Calculated properties

compound & space group & functional & result \\
\hline
Ba$_2$MoO$_3$F$_4$ & Cc, monoclinic & r2SCAN meta-GGA & elastic modulus c$_{46}$ 2.7 GPa \\
SrCaMgSbP & Cmc2$_1$, orthorhombic & r²SCAN+rVV10 and r²SCAN & elastic modulus c$_{11}$ 99.1 GPa; elastic modulus c$_{12}$ 32.1 GPa; elastic modulus c$_{13}$ 30.4 GPa; elastic modulus c$_{22}$ 70.7 GPa; elastic modulus c$_{23}$ 24.2 GPa; elastic modulus c$_{33}$ 65.0 GPa \\
NdTa7O19 & P-6c2 & r2SCAN meta-GGA & elastic modulus c$_{11}$ 258 GPa; elastic modulus c$_{12}$ 240 GPa; elastic modulus c$_{13}$ 103 GPa; elastic modulus c$_{33}$ 417 GPa; elastic modulus c$_{44}$ 80.8 GPa \\
SnMoO$_4$ & I4$_1$md, tetragonal & r²SCAN+U and HSE06 & elastic modulus c$_{11}$ 456 GPa; elastic modulus c$_{12}$ 29.2 GPa; elastic modulus c$_{13}$ 169 GPa; elastic modulus c$_{33}$ 438 GPa; elastic modulus c$_{44}$ 82.8 GPa; elastic modulus c$_{66}$ 39.5 GPa \\
Zn$_2$SnSe$_4$ & I$\bar{4}$2m, tetragonal & r²SCAN+rVV10 and r²SCAN & elastic modulus c$_{11}$ 56.5 GPa; elastic modulus c$_{12}$ 28.3 GPa; elastic modulus c$_{13}$ 33.0 GPa; elastic modulus c$_{33}$ 62.7 GPa; elastic modulus c$_{44}$ 33.4 GPa; elastic modulus c$_{66}$ 31.5 GPa \\
Sr2FeGaO5 & Cmc21 & r²SCAN+U and HSE06 & elastic modulus c$_{44}$ 61.9 GPa; elastic modulus c$_{55}$ 58.1 GPa; elastic modulus c$_{66}$ 68.1 GPa \\
ordered GeSe$_{0.5}$S$_{0.5}$ & Pmc2$_1$, orthorhombic & r²SCAN+rVV10 and r²SCAN & elastic modulus c$_{11}$ 97.3 GPa; elastic modulus c$_{12}$ 37.0 GPa; elastic modulus c$_{13}$ 13.3 GPa; elastic modulus c$_{22}$ 40.0 GPa; elastic modulus c$_{23}$ 8.9 GPa; elastic modulus c$_{33}$ 48.3 GPa \\
Se$_2$S & C2, monoclinic & r²SCAN+rVV10 and r²SCAN & elastic modulus c$_{11}$ 22.3 GPa; elastic modulus c$_{12}$ 6.9 GPa; elastic modulus c$_{13}$ 18.6 GPa; elastic modulus c$_{22}$ 19.1 GPa; elastic modulus c$_{23}$ 18.2 GPa; elastic modulus c$_{33}$ 96.6 GPa \\